{"formula": "ScTaO4", "sg": "I4_1md", "case": "(110) surface, 9.5-Å-thick slab", "xc": "GGA-PBEsol", "electron affinity [eV]": 4.04}
{"formula": "Bi2Sb4Se2Te7", "sg": "Cm", "case": "atomically thin sheet, thickness 1 layer", "xc": "PBE+D3(BJ)", "remark": "doubtful", "electron affinity [eV]": 4.45}
{"formula": "WSSe", "sg": "Cm", "case": "atomically thin sheet, thickness 1 layer", "xc": "PBE+D3(BJ)", "electron affinity [eV]": 3.63}
{"formula": "Si2N2O", "sg": "Cmc2_1", "case": "(010) surface, 11.1-Å-thick slab", "xc": "GGA-PBE", "electron affinity [eV]": 3.49}
{"formula": "half-Heusler ScNiSb", "case": "(110) surface, 19.2-Å-thick slab", "xc": "PBE0", "electron affinity [eV]": 3.24}
{"formula": "Janus SnSSe", "sg": "P3m1", "case": "sheet, 2 layers", "xc": "r²SCAN+D3(BJ)", "remark": "doubtful", "electron affinity [eV]": 5.07}
{"formula": "HfO2", "case": "(001)-oriented film, thickness ~13 Å, S replacing the outermost O atoms", "xc": "GGA-PBE", "electron affinity [eV]": 4.16}
{"formula": "3R-MoS2", "case": "atomically thin sheet, 3 layers thick", "xc": "r²SCAN+D3(BJ)", "remark": "doubtful", "electron affinity [eV]": 4.46, "lab value": "MoS2 (P63/mmc): electron affinity 4 eV"}